Compound	Functional	Nearest-neighbor H distance at the lowest-energy site [angstrom]	Vertical adatom height in the most favourable adsorption site, referenced to the clean surface's outermost atom [angstrom]	Bader partial charge at the energetically preferred site [e]	Absolute Hirshfeld spin moment of the adatom at its most stable site [μB]
isolated Zn adatom on H-passivated Si(111) with one H per top-layer Si atom	r2SCAN+rVV10	3.01	2.03	0.03	0.00